DFT results

amorphous In-Ga-Zn-O (In:Ga:Zn = 10:1:1), In atom (bonded to 5 O; 3.83 Å from the defect) at interstitial H (charge +1; as a hydroxyl; nearest metals In at 2.8 Å, In at 2.9 Å, In at 2.9 Å, In at 3.0 Å and In at 3.0 Å) / LAK on r2SCAN geometries (remark: such values missed their lab check, which had only other elements; a learned potential made the glass; includes a lasting rearrangement of the glass) / quadrupole coupling C_Q of ¹¹⁵In: 254 MHz